CsCl-type CaPd (space group Pm-3m), neutral B interstitial, 32-atom cell, Ca-rich; SevenNet-l3i5 (machine-learned potential); ΔE_f 0.97 eV
Ca4GeP (space group P4/mmm), Sc substituting for Ca, 1 in 16; LDA (remark: doubtful: it includes the strain energy of another functional's geometry); substitution energy E_sub 0.55 eV
AlNi4Nb (space group F-43m, No. 216); r2SCAN+rVV10; atomic volume 12.1 A^3/atom
(100) TiScN surface (space group Pnma, No. 62), 5.3-Å-thick slab; r2SCAN; nearest-neighbor distance averaged over all atoms 2.095 Å; z_max − z_min of the slab's atomic positions 4.602 Å; smallest interatomic separation 2.009 Å
MoNbHf4C6 (space group Amm2, No. 38); PBEsol; formation energy per atom -0.60 eV per atom
(110) Si2C surface (space group P2/m, No. 10), 7.7-Å-thick slab; MACE-MPA-0 (machine-learned potential); surface energy σ 1.19 J/m²
ordered BaHf0.5Zr0.5O3 (space group Fm-3m, No. 225), substitutional K impurity at the Ba site (K_{Ba}), 1 of 8 replaced; LDA; calculated maximum bandgap in the neighbourhood of the Fermi energy 3.364 eV; calculated ε(lowest unoccupied) − ε(highest occupied) 0.000 eV
ZnLa3N (space group R-3c, No. 167), substitutional B impurity at the N site (B_{N}), 1 of 6 replaced; r2SCAN; lattice parameter a 7.204 Å; c-axis length 17.64 Å; average distance from the dopant site to its 6 nearest neighbors 2.666 Å; per-atom volume change ΔV/V_0 2.213 %
(110) Cu2Au surface (space group I4/mmm, No. 139), 6.5-Å-thick slab; PBEsol; work function 4.99 eV
MnAg3P2O8 (space group P-1, No. 2), neutral O self-interstitial (O_{i}), relative to the pure elements, supercell of 42 atoms; HSE06; ΔE_f 2.56 eV
Sn4AgIr3Sr2 (space group P-4m2, No. 115); r2SCAN; average DOS within approximately ±0.4 eV of the Fermi level 0.582 states/eV per atom
NiCu3Sr2As4 (space group P-4m2, No. 115), neutral Ni-on-Cu antisite defect (Ni_{Cu}) (4-fold site), supercell size: 30 atoms; HSE06; average DOS within approximately ±0.4 eV of the Fermi level 0.336 states/eV per atom
(001) In6Zr5Y surface (space group Immm, No. 71), 20.0-Å-thick slab; HSE06; work function 3.94 eV
BaScSn (space group P4/nmm), (100) surface, 9.9 Å film; HSE06; work function 2.94 eV
Ti5Ga2Sn (space group Fmmm), Sb substituting for Sn, 1 in 4; LDA; average DOS within approximately ±0.4 eV of the Fermi level 1.286 states/eV per atom
YGeS (space group I4/mmm), Bi substituting for Ge, 1 in 10; LDA; average DOS within approximately ±0.4 eV of the Fermi level 0.358 states/eV per atom
ordered Hg0.8Zn0.2Se (space group I-4m2, No. 119); r2SCAN; lattice parameter a 4.273 Å; c-axis length 30.75 Å
(100) SnInMg2Sr surface (space group I4mm, No. 107), 9.3-Å-thick slab; AM05; calculated band gap E_g 0.00 eV
(100) AgHoTe2 surface (space group P-42_1m, No. 113), 3.5-Å-thick slab; r2SCAN (remark: doubtful: so small a gap may close between the k-points); calculated band gap E_g 0.04 eV
ordered Ta0.5Nb0.5C (space group P-6m2, No. 187), neutral C self-interstitial (C_{i}), supercell size: 32 atoms; r2SCAN; largest displacement of a host atom 0.237 Å
PtCu (space group I41/amd), (001) surface, 3.8 Å film; r2SCAN+SOC; work function 5.25 eV
NbTeBr3 (space group P2/c), neutral Br vacancy (site 1 of 3), 40-atom cell, from the pure elements; PET-OMat-S+D3(BJ) (machine-learned potential); ΔE_f 2.52 eV
MnSnSe4 (space group C2/m), neutral Sn vacancy, 36-atom cell, from the pure elements; LDA (remark: doubtful: it includes the strain energy of another functional's geometry); ΔE_f 3.39 eV
ordered Ca2NCl0.5I0.5 (space group R-3m, No. 166); HSE06; calculated maximum bandgap in the neighbourhood of the Fermi energy 3.375 eV; calculated ε(lowest unoccupied) − ε(highest occupied) 3.375 eV
ZnO (space group F-43m, No. 216), substitutional As impurity at the O site (As_{O}), 1 of 16 replaced; BLYP+D3; calculated maximum bandgap in the neighbourhood of the Fermi energy 0.522 eV; calculated ε(lowest unoccupied) − ε(highest occupied) 0.000 eV [expt.: undoped ZnO (zinc blende, F-43m): band gap = 3.27 eV]
(11-20) Sn6CuAu3Ni2 surface (space group P-31m, No. 162), 10.7-Å-thick slab; HSE12 (remark: doubtful); average DOS within approximately ±0.2 eV of the Fermi level 0.381 states/eV per atom
Al2AgLiS4 (space group I-4, No. 82), substitutional As impurity at the S site (As_{S}), 1 of 16 replaced; PBEsol; total spin magnetic moment of the cell 1 μ_B; maximum site-projected spin moment 0.297 μ_B
Al8Cd2As7PS2 (space group Pm, No. 6); HSE06; median photon energy of the optical transitions 5.433 eV
GaTi3 (space group Pm-3n, No. 223), neutral Ti monovacancy (V_{Ti}), supercell size: 32 atoms; r2SCAN; average DOS within approximately ±0.4 eV of the Fermi level 1.200 states/eV per atom
ordered Mg0.5Hg0.5Se0.5Te0.5 (space group Pmm2, No. 25); AM05; calculated maximum bandgap in the neighbourhood of the Fermi energy 0.443 eV; calculated ε(lowest unoccupied) − ε(highest occupied) 0.443 eV
Pd2Ca3 (space group R-3, No. 148); r2SCAN; lattice parameter a 8.918 Å; c-axis length 16.90 Å [expt.: a = 8.939, c = 16.9 Å (hR45)]
(101) ZnW4Ta5 surface (space group P4/mmm, No. 123), 9.5-Å-thick slab; HSE06; work function 3.92 eV